Computed values

Within HSE06, a (001)-oriented surface of TiCuSb in I4/mmm (20.1 Å thick layer) is found to have a work function φ of 3.66 eV.
Within PBEsol, the (100) surface of LaGaAl3 in I4mm (6.4 Å film) is found to have a work function φ of 4.00 eV.
A (010)-oriented surface of Sr2IrGa2 in C2/m (6.5 Å thick layer) was studied in r2SCAN, where its work function φ equals 3.24 eV.
A (010)-oriented slab of CaPtGa2 (thickness ≈ 10 Å) was studied in HSE06, where its work function φ equals 2.79 eV.
A (100)-oriented surface of SrMgAg5 in I-4m2 (7.2 Å thick layer) was studied in HSE06 (remark: doubtful), where its work function φ equals 3.86 eV.
Within PBEsol, a (110)-oriented surface of Sc3Ru2Al in P4/mmm (9.1 Å thick layer) is found to have a work function φ of 4.04 eV.
The (100) surface of MgAuZn2 in I-4m2 (12.2 Å film) was studied in PBEsol, where its work function φ equals 4.19 eV.
Within WC, a (100)-oriented surface of CoNiInSb in P2_1 (14.6 Å thick layer) is found to have a work function φ of 4.25 eV.